DFT results

crystal & space group & case & functional & remark & result \\
\hline
Zn2SiF8(010) surface & No. 12 & 9.7 Å slab & hybrid DFT (HSE06) & - & mean distance to the nearest neighbour 1.779 Å; distance between the film's outermost nuclei 8.773 Å; shortest distance between two atoms 1.612 Å \\
Nd2Ni2Al & No. 71 & - & DFT (PBEsol) & - & volume 18.7 Å³/atom \\
Ni7Ge2Si & I4/mmm & - & r2SCAN+rVV10 & doubtful: it includes the strain energy of another functional's geometry & formation energy -0.26 eV/atom \\
Pb4S3Se & No. 59 & - & DFT (r2SCAN) & doubtful & hole mass (harmonic mean over directions) 0.146 m_e \\
Ge5Si7 & P2 & Ga substituting for Ge (site 1 of 3), 1 in 10 & AM05 & - & calculated widest gap near the Fermi level 0.384 eV; calculated gap between filled and empty levels 0.000 eV \\
Sr2Zn6Sn3 & No. 157 & neutral Zn-site vacancy (V_Zn) (8-fold site), 33 atoms per supercell, pure elements as reference & DFT (PBEsol) & - & formation energy 0.66 eV \\
ScPtGa & Pnma & (010) surface, 8.7 Å film & DFT (PBEsol) & - & work function 4.39 eV \\
Mg4CdTe5 & R3m & - & DFT (PBEsol) & without LO-TO splitting & highest zone-center phonon frequency 277 cm-1 \\
ZrCu4Al8 & No. 12 & Cd substituting for Al (Cd_Al) (12-fold site), 1 in every 16 substituted & hybrid DFT (HSE06) & doubtful: it includes the strain energy of another functional's geometry & substitution energy 0.49 eV \\
Sc2As(001) surface & No. 129 & 14.8 Å slab & hybrid DFT (HSE06) & - & calculated band gap 0.00 eV \\
La2InGa & No. 123 & Cu substituting for Ga (Cu_Ga), 1 in every 8 substituted & DFT (r2SCAN) & - & lattice constant a 3.845 Å; lattice constant c 7.778 Å; mean distance from the doped site to its 8 nearest neighbours 3.227 Å; change in volume per atom -0.375 % \\
CuAl2-type dichromium boride & - & Ti substituting for Cr (Ti_Cr), 1 in every 16 substituted & MS-B86bl & - & density of states within about 0.4 eV of the Fermi level 0.742 states/eV per atom \\